Calculated properties

crystal  space group  method  remark  total energy with respect to the P21/m structure [meV atom⁻¹]
tetragonal SnCaS2  P4/mmm, No. 123  RPA@r2SCAN  doubtful: it includes the strain energy of another functional's geometry  -13.99
orthorhombic CaAs2  Cmcm, No. 63  HSE06  doubtful: it includes the strain energy of another functional's geometry  72.18
RbKAuAs  Amm2  OFR2  -  4.34